DFT results

Crystal  System  Method  Remark  Result
the aqueous oxidation of the Ge-Sn bond of GeF3-SnH3 (a cluster model of GeSn) by peracetic acid  3 further explicit waters, etchant at 1 mol/L, multistep oxidation  r²SCAN-D4/SMD//B3LYP-D4  this method missed its lab check  relative Gibbs energy of the pre-reactive complex (25 °C, separated reactants as zero) 24.0 kJ mol⁻¹; free energy ΔG of the first reaction intermediate (scissile bond intact) relative to the separate reactants at 25 °C 26.7 kJ mol⁻¹; Gibbs energy of the second transition state relative to the separated reactants (Sn-O forms, Ge-Sn breaks and H transfer, 25 °C) 68.1 kJ/mol; Gibbs energy of the second reaction intermediate referenced to the infinitely separated reactants (after bond scission, with no group in its place, 25 °C) 24.6 kJ mol⁻¹; Gibbs free energy change at 25 °C from the isolated reactants to the third transition state (transfer of hydrogen) 58.8 kJ mol⁻¹; Gibbs energy of the third intermediate relative to the separated reactants (with the bond broken and nothing in its place, 25 °C) 24.2 kJ/mol
Si(GeH₃)₂F-H + H2O (aqueous Si-H cleavage, SiGe cluster model)  3 additional explicit water molecules, pure water, associative mechanism  PBE0-D3(BJ)/SMD//B3LYP-D4  this method missed its lab check  relative Gibbs energy of the pre-reactive complex (25 °C, separated reactants as zero) 19.5 kJ mol⁻¹; Gibbs free energy change for forming the intermediate adduct from the separated reactants at 25 °C 65.5 kJ mol⁻¹; ΔG_TS2 (Si-H breaking + H transfer, T = 25 °C, relative to the free reactants) 68.0 kJ mol⁻¹; Gibbs energy ΔG of the post-reactive complex relative to the reactants at infinite separation (25 °C) -59.6 kJ mol⁻¹